Calculations on Ge on Al's site next to a vacancy of O in α-Al2O3 (R-3c) (charge -2, spin 1/2, about C1 symmetry, nucleus: Al with 5 O at 1.78 to 2.19 Å, 2.36 Å from the atom with the most spin) with HSE (remark: the isotropic part lacks core polarization) yield a principal ²⁷Al hyperfine value (smallest in size) of 92.9 MHz, a principal ²⁷Al hyperfine value (middle in size) of 93.4 MHz and a principal ²⁷Al hyperfine value (largest in size) of 111 MHz.